Simulation summary

Q: What does r2SCAN give for the recoil ejection of AlF2 from the surface of rearranged form of amorphous Al2O3 with F, then modified (O replaced by 2 F: 0.9 per nm²) (kick along the outward normal to the group AlF2 as a whole, which has 2 Al-O bonds to the surface and whose Al lies 1.32 Å below the highest atom, 1.11 nm² cell at 0 K) (remark: a learned potential made the glass)?
A: The mean length of its Al–O bonds with the surface prior to the kick is 1.81 angstrom, the mean Al–F bond distance within the group prior to the kick is 1.65 angstrom, the Σq_Bader of the group before the kick is 0.79 e, the q(Al) of the kicked atom (Bader partitioning, before recoil) is 2.49 e and the average QTAIM charge of the O atoms directly bonded to it before the impulse is -1.65 e.